Simulation summary

NiAl in Pm-3m, Re impurity, rich limits set by the pure elements or spontaneous vacancies, ignoring other compounds / optB86b-vdW on r²SCAN geometries (remark: the same calculation in r2SCAN missed its lab check) / activation energy for Ni-vacancy-mediated diffusion at equilibrium under Ni-rich conditions, referenced to the most stable site: 4.50 eV / Al-rich equilibrium activation enthalpy of diffusion via V_Ni, with its most stable site as the zero of energy: 3.34 eV